First-principles data

r²SCAN+rVV10 predicts that single Na atom on free-standing monolayer 1H-WSe₂ with a single W vacancy (adsorbed from above) has a Bader effective charge of Na, positive for electron loss of 0.89 e, a Hirshfeld spin moment of Na of 0.00 Bohr magnetons, a total spin moment M_tot of 1 Bohr magnetons and a nearest-neighbor Na–Se distance of 2.80 Å.
r²SCAN+rVV10 gives the reaction O-H* + MoCl5 → O-MoCl4* + HCl at a full inhibitor layer of trichloro(propyl)silane (bound by Si(nPr)Cl3 + H* → SiC3H7Cl2* + HCl; 2.7 per nm²) on a-Al₂O₃ with an OH site density of 7.2 sites/nm² (1.11 nm² surface unit cell) (remark: one patch of a glass that a learned potential made; the slab has a lower form) a Bader charge on the reacting O atom in the transition state of -1.09 e, a Bader charge on the reacting H atom in the transition state of 0.49 e, a Bader charge on the reacting Mo atom in the transition state of 2.21 e and a Bader charge on the reacting Cl atom in the transition state of -0.48 e.
DFT (PBEsol) predicts that BTO [P4mm] (tetragonal perovskite structure, in tension along [110], other stresses relaxed) (remark: in r2SCAN the structure is unstable, or nearly so, even before it's strained) has a true stress at 15% tensile strain of 31.1 GPa, a true stress at 17.5% tensile strain of 34.6 GPa, a true stress at 20% tensile strain of 37.7 GPa, a true stress at 22.5% tensile strain of 40.3 GPa, a true stress at 25% tensile strain of 42.7 GPa and a true stress at 27.5% tensile strain of 44.6 GPa.
r2SCAN meta-GGA gives an O atom (bonded to 2 In and 1 Ga; 3.23 Å from the defect) at interstitial H (charge +1; as a hydroxyl; nearest metals In at 2.6 Å, In at 2.7 Å, In at 2.7 Å, In at 3.0 Å and Ga at 3.0 Å) in amorphous indium-gallium oxide (1:1 In:Ga) (remark: such values missed their lab check; a learned potential made the glass; includes a lasting rearrangement of the glass) a ¹⁷O QCC (C_Q) of 5.56 MHz and an EFG asymmetry parameter η of 0.21.
r²SCAN+rVV10 predicts that SiI4 adsorbed on α-quartz SiO2(0001) with 9.7 geminal silanols per nm² (coverage 0.70 per nm², intact) (remark: this method missed its lab check) has an adsorbate binding energy Eb (more negative = stronger binding) of -0.56 eV.
scalar-relativistic r²SCAN predicts that the isolated neutral As–Zr diatomic system (lowest-lying electronic state obtained) has an energy of the HOMO with the atoms 1.3 Å apart of -3.36 eV, an energy of the HOMO with the atoms 1.4 Å apart of -3.47 eV, an energy of the HOMO with the atoms 1.5 Å apart of -3.84 eV, an energy of the HOMO with the atoms 1.6 Å apart of -3.77 eV, an energy of the HOMO with the atoms 1.8 Å apart of -4.27 eV and an energy of the HOMO with the atoms 2 Å apart of -4.46 eV.
LAK on r²SCAN geometries predicts that an O atom (bonded to 1 In, 2 Ga and 1 Zn; 3.44 Å from the defect) at interstitial H (charge +1; as a hydroxyl; nearest metals Ga at 2.4 Å, Ga at 2.6 Å, In at 2.7 Å, In at 2.8 Å and Ga at 2.9 Å) in a-InGaZnO₄ cooled at a rate of 270 × 10¹² K/s (remark: such values missed their lab check; a learned potential made the glass; the sign means little, as η is near 1) has a ¹⁷O QCC (C_Q) of 0.93 MHz.
ωB97M-V//r²SCAN+rVV10 gives the reaction Ga(CH3)* + 2 F* → Ga vacancy + GaF2(CH3)(g) at a top Ga atom (originally bonded to 6 F) on six-coordinated surface site of GaF₃(011̄2) (surface unit cell of 2.01 nm²) (remark: not checked against measurements; a state may be metastable) an energy cost of releasing the etch product from the surface into the gas phase of 4.09 eV.